Computed values

* Al(hfac)I adsorbed on Al/Cu-terminated θ-CuAl2(101), hfac: hexafluoroacetylacetonate: rev-vdW-DF2 maximum O–C bond distance in the adsorbate 1.45 Å, maximum C–C bond distance in the adsorbate 1.53 Å, maximum C–F bond distance in the adsorbate 1.36 Å